Computed values

r2SCAN meta-GGA gives InB3N3As in P3m1 a density of 4.474 g/cm³, a mean distance to the nearest neighbour of 1.658 Å, a lattice constant a of 2.713 Å, a lattice constant c of 15.39 Å and a mean distance from the B site to its first shell of neighbours of 1.677 Å.